Computed values

compound, space group, method, result
VNiAs, "Pnma, orthorhombic", r2SCAN+rVV10, bulk modulus 158 GPa
ordered Cd0.8Zn0.2Se, "R3m, rhombohedral", r2SCAN+rVV10, computed band gap 1.03 eV
Bi2FeO6, "C2/c, monoclinic", HSE06, computed band gap 1.89 eV
silver subfluoride (Ag2F), P-3m1, r²SCAN, magnetic moment 0.00 μB per atom